Calculated properties

r²SCAN gives tetragonal PrMgGe (P4/nmm) a volume of 24.1 Å³ per atom.